DFT (r2SCAN) gives IrAl5 (I4/mcm, No. 140) (wavelength: 633, thickness: 10) a yellowness b* of 1, a chroma C* of 1, a share of sunlight that a flat surface absorbs of 48 %, a transmittance of daylight through a film 10 nm thick of 18 %, a width of the hyperbolic range of photon energy of 0.00 eV and a contrast of the reflectance between polarisations at 633 nm of 8 points.

DFT (r2SCAN) predicts that D022 TaGa3 (wavelength: 2880, thickness: 10) has a yellowness b* of -5, a chroma C* of 6, a share of sunlight that a flat surface absorbs of 48 %, a transmittance of daylight through a film 10 nm thick of 16 %, a width of the hyperbolic range of photon energy of 0.00 eV and a contrast of the reflectance between polarisations at 2880 nm of 14 points.

DFT (PBEsol) predicts that Sc6SbSe5 (C2/m, No. 12) (wavelength: 633, thickness: 10) has a yellowness b* of -5, a chroma C* of 5, a share of sunlight that a flat surface absorbs of 50 %, a transmittance of daylight through a film 10 nm thick of 51 %, a width of the hyperbolic range of photon energy of 0.00 eV and a contrast of the reflectance between polarisations at 633 nm of 2 points.

DFT (PBEsol) gives Ca3GeN (Pm-3m) (wavelength: 633, thickness: 10) a yellowness b* of -15, a chroma C* of 18, a share of sunlight that a flat surface absorbs of 66 %, a transmittance of daylight through a film 10 nm thick of 74 %, a width of the hyperbolic range of photon energy of 0.00 eV and a contrast of the reflectance between polarisations at 633 nm of 0 points.

DFT (PBEsol) predicts that KBaGa (P-3m1, No. 164) (wavelength: 633, thickness: 10) has a yellowness b* of 12, a chroma C* of 12, a share of sunlight that a flat surface absorbs of 48 %, a transmittance of daylight through a film 10 nm thick of 54 %, a width of the hyperbolic range of photon energy of 0.00 eV and a contrast of the reflectance between polarisations at 633 nm of 22 points.